scalar-relativistic r2SCAN predicts that an isolated pair of neutral Cd and Sb atoms (lowest electronic state found, spin-unrestricted) has a difference between the numbers of majority- and minority-spin electrons at 0.9 Å of 1, a difference between the numbers of majority- and minority-spin electrons at 1 Å of 1, a difference between the numbers of majority- and minority-spin electrons at 1.1 Å of 1, a difference between the numbers of majority- and minority-spin electrons at 1.2 Å of 1, a difference between the numbers of majority- and minority-spin electrons at 1.3 Å of 1 and a difference between the numbers of majority- and minority-spin electrons at 1.4 Å of 1.
scalar-relativistic r2SCAN gives the Be + N system (two neutral atoms in free space) (lowest electronic state found, unrestricted calculation) a difference between the numbers of majority- and minority-spin electrons at 0.05 Å of 1, a difference between the numbers of majority- and minority-spin electrons at 0.07 Å of 1, a difference between the numbers of majority- and minority-spin electrons at 0.1 Å of 1, a difference between the numbers of majority- and minority-spin electrons at 0.125 Å of 1, a difference between the numbers of majority- and minority-spin electrons at 0.15 Å of 1 and a difference between the numbers of majority- and minority-spin electrons at 0.2 Å of 1.
scalar-relativistic CCSD(T) predicts that the Cl + Sc system (two neutral atoms in free space) (lowest electronic state found, unrestricted calculation) (remark: unlike r2SCAN's) has a difference between the numbers of majority- and minority-spin electrons at 1 Å of 2, a difference between the numbers of majority- and minority-spin electrons at 1.2 Å of 0.00 and a difference between the numbers of majority- and minority-spin electrons at 2 Å of 0.00.
scalar-relativistic Hartree-Fock predicts that an isolated pair of neutral Mn and Ir atoms (lowest electronic state found, spin-unrestricted) (remark: unlike r2SCAN's) has a difference between the numbers of majority- and minority-spin electrons at 0.6 Å of 6, a difference between the numbers of majority- and minority-spin electrons at 1.5 Å of 4 and a difference between the numbers of majority- and minority-spin electrons at 2 Å of 4.
scalar-relativistic r2SCAN predicts that the F + Y system (two neutral atoms in free space) (lowest electronic state found, unrestricted calculation) (remark: spin-contaminated, so the true ground state's may differ) has a difference between the numbers of majority- and minority-spin electrons at 0.3 Å of 0.00, a difference between the numbers of majority- and minority-spin electrons at 0.35 Å of 0.00, a difference between the numbers of majority- and minority-spin electrons at 0.4 Å of 0.00, a difference between the numbers of majority- and minority-spin electrons at 0.45 Å of 0.00, a difference between the numbers of majority- and minority-spin electrons at 0.5 Å of 0.00 and a difference between the numbers of majority- and minority-spin electrons at 0.6 Å of 0.00.
scalar-relativistic PBE0 gives an isolated pair of neutral Ti and Y atoms (lowest electronic state found, spin-unrestricted) (remark: unlike r2SCAN's) a difference between the numbers of majority- and minority-spin electrons at 2 Å of 1 and a difference between the numbers of majority- and minority-spin electrons at 2.2 Å of 3.
scalar-relativistic r2SCAN gives the As + Ag system (two neutral atoms in free space) (lowest electronic state found, unrestricted calculation) (remark: spin-contaminated, so the true ground state's may differ) a difference between the numbers of majority- and minority-spin electrons at 0.3 Å of 0.00.
scalar-relativistic r2SCAN predicts that an isolated pair of neutral Be and Ag atoms (lowest electronic state found, spin-unrestricted) has a difference between the numbers of majority- and minority-spin electrons at 0.9 Å of 1, a difference between the numbers of majority- and minority-spin electrons at 1 Å of 1, a difference between the numbers of majority- and minority-spin electrons at 1.1 Å of 1, a difference between the numbers of majority- and minority-spin electrons at 1.2 Å of 1, a difference between the numbers of majority- and minority-spin electrons at 1.3 Å of 1 and a difference between the numbers of majority- and minority-spin electrons at 1.4 Å of 1.
scalar-relativistic CCSD(T) predicts that the Zr + Te system (two neutral atoms in free space) (lowest electronic state found, unrestricted calculation) (remark: unlike r2SCAN's) has a difference between the numbers of majority- and minority-spin electrons at 1.6 Å of 2, a difference between the numbers of majority- and minority-spin electrons at 1.8 Å of 0.00, a difference between the numbers of majority- and minority-spin electrons at 2 Å of 0.00, a difference between the numbers of majority- and minority-spin electrons at 2.2 Å of 0.00 and a difference between the numbers of majority- and minority-spin electrons at 2.4 Å of 0.00.
scalar-relativistic Hartree-Fock gives the Mn + Cs system (two neutral atoms in free space) (lowest electronic state found, unrestricted calculation) (remark: unlike r2SCAN's) a difference between the numbers of majority- and minority-spin electrons at 2.6 Å of 8, a difference between the numbers of majority- and minority-spin electrons at 2.8 Å of 6, a difference between the numbers of majority- and minority-spin electrons at 3 Å of 6 and a difference between the numbers of majority- and minority-spin electrons at 3.25 Å of 6.
scalar-relativistic MP2 gives an isolated pair of neutral Re and Bi atoms (lowest electronic state found, spin-unrestricted) (remark: less sure, as one determinant describes the pair poorly; unlike r2SCAN's) a difference between the numbers of majority- and minority-spin electrons at 0.45 Å of 2.
scalar-relativistic ωB97M-V predicts that the He + La system (two neutral atoms in free space) (lowest electronic state found, unrestricted calculation) (remark: unlike r2SCAN's) has a difference between the numbers of majority- and minority-spin electrons at 1.4 Å of 1, a difference between the numbers of majority- and minority-spin electrons at 1.5 Å of 1, a difference between the numbers of majority- and minority-spin electrons at 1.6 Å of 1, a difference between the numbers of majority- and minority-spin electrons at 1.8 Å of 1, a difference between the numbers of majority- and minority-spin electrons at 2 Å of 1 and a difference between the numbers of majority- and minority-spin electrons at 2.2 Å of 1.